First-principles data

| Compound | Symmetry | Case | Theory | Result |
|---|---|---|---|---|
| IrPdCuSn | F-43m | 193Ir Mössbauer spectrum | r2SCAN meta-GGA | Ir isomer shift relative to Ir metal -1.02 mm/s; Ir quadrupole splitting 0.00 mm/s |
| intermetallic SrLa4Au5 | P4/mmm | - | r2SCAN meta-GGA | DOS(EF) 0.72 per eV per atom |
| strontium plutonium hafnium nitride Sr2PuHfN4 | P2/m | - | r2SCAN meta-GGA | number of electrons in occupied 6d states per Pu atom 1.7; plutonium 6d band centre (filled states only, Fermi level at zero) -3.33 eV; number of electrons in occupied 5f states per Pu atom 5.0; plutonium 5f band centre (filled states only, Fermi level at zero) -1.35 eV; number of electrons in occupied 5d states per Hf atom 2.0; hafnium 5d band centre (filled states only, Fermi level at zero) -3.22 eV |
| intermetallic Ca2Ag2In | P4/mbm | - | r2SCAN meta-GGA | plasma energy 4.56 eV; rms band velocity at the Fermi level 6.11 ×10⁵ m/s; bulk resistivity × electron mean free path 15.9 ×10⁻¹⁶ Ω m²; minimum plasma energy ħω_p 4.21 eV; ħω_p (max) 5.20 eV; resistivity–mean free path product along the best axis 13.4 ×10⁻¹⁶ Ω m² |
| Pt2Cm5O12 | C2/m | - | r2SCAN meta-GGA | number of electrons in occupied 2p states per O atom 4.8; oxygen 2p band centre (filled states only, Fermi level at zero) -3.21 eV |
| manganese silicide Mn2Si | P-62m | - | r2SCAN meta-GGA | absorption cross section per particle volume (C_abs/V) for a small sphere immersed in water, 400 to 700 nm 15 μm²/μm³; absorption cross section per particle volume (C_abs/V) for a small sphere immersed in water, 700 to 1350 nm 4.6 μm²/μm³ |
| intermetallic Ti3Fe2Ga3 | P-62m | - | r2SCAN meta-GGA | ρλ along the worst axis 23.5 ×10⁻¹⁶ Ω m²; transport spin polarization Pt 30 % |
| intermetallic Nb12Sn3Bi | Pmmm | - | r2SCAN meta-GGA | ρλ along the worst axis 15.3 ×10⁻¹⁶ Ω m² |